First-principles data

DFT-PBEsol run on PdSbAs (Pmn2₁), (001) in-plane biaxial strain of +1.6% finished: lowest zone-center optical phonon frequency (negative if imaginary) = 78.25 cm⁻¹
DFT-r2SCAN run on Hf₃Ge₃N₈ (R3̄m), (112̄0) in-plane biaxial strain of -1.5% finished: low-frequency dielectric constant = 23
TPSS run on LaNb₂Al₄ (I4/mmm) finished: ΔEf = -0.4 eV per atom
rVV10 run on Zn₆Te₅S (Cm), (001) in-plane biaxial strain of -1% finished: lowest zone-center optical phonon frequency (negative if imaginary) = 26.78 cm⁻¹
DFT-HSE06 run on Ga5P3As2 (Imm2), on the lattice of Al5P3As2 finished: theoretical direct gap Eg,dir = 2.104 eV [experiment: GaP0.6As0.4 (alloy, F-43m): smallest direct gap = 2.16 eV (polycrystal, 1e+17 carriers per cm³, 300 K, electroreflectance)]
DFT-PBEsol run on SrGaScS4 (P4/nbm), on the lattice of SrGaAlS4 finished: lowest zone-center optical phonon frequency (negative if imaginary) = 51.47 cm⁻¹, orientationally averaged electronic relative permittivity εr,∞ = 5.938, mean long-wavelength refractive index = 2.437, double refraction (ne − no) = 0.179
DFT-r2SCAN run on Mg₃ZrAu₄ (Im3̄m) finished: theoretical density = 10.79 g/cm^3, ⟨dNN⟩ = 2.876 Å, lattice parameter along the a axis = 6.642 Å, average Au-site bond length (8 nearest neighbors) = 2.876 Å
DFT-r2SCAN run on NbCoMo4 (Cmm2) (remark: without LO-TO splitting) finished: highest Γ-point phonon frequency = 271 cm⁻¹
optB88-vdW run on CdRh₂O₄ (Fd3̄m), keeping the ZnRh₂O₄ lattice finished: theoretical energy gap = 1.1 eV
SevenNet-0 (machine-learned potential) run on CoSi (Pnma), [010] axis strained uniaxially by +0.5% finished: E(ε) − E(0) = 0.086 meV/atom, stress along the uniaxial loading direction (positive for tension) = 0.462 GPa
optB88-vdW run on Cd₅HgSe₂Te₄ (C2) finished: theoretical energy gap = 0.2 eV
MACE-MPA-0+D3(BJ) (machine-learned potential) run on trirutile MgTa₂O₆, [110] axis strained uniaxially by +1.6% finished: lowest zone-center optical phonon frequency (negative if imaginary) = 11.96 cm⁻¹
HSE12s run on NbInSn (Cmcm) finished: atomic volume = 21 Å³ per atom
DFT-PBEsol run on NaHgSbSe₄ (I4̄) (remark: without LO-TO splitting) finished: highest Γ-point phonon frequency = 248 cm⁻¹
DFT-r2SCAN run on CsKAg₂ZrS₄ (P2) (remark: without LO-TO splitting) finished: highest Γ-point phonon frequency = 371 cm⁻¹
DFT (LDA) run on TaMoCN (Pmm2) finished: atomic volume = 10 Å³ per atom